Computed values

Formula, Space group, Case, Functional, Work of adhesion to Ti(0001) by r2SCAN [J/m²], Wetting ratio with Ti(0001) by r2SCAN
W2Be2C3, P6_3/mmc, "partner: Ti(0001), face: (0 0 1)", r2SCAN meta-GGA, 3.32, 0.75